Simulation summary

At the mTASK level, P substituting for S (next to 1 Cu and 3 Rh) in Rh3Cu3S8 [R-3m] (3.12% P) shows a density of electronic states g(E) within roughly 0.4 eV on either side of the Fermi level of 0.541 states/eV per atom.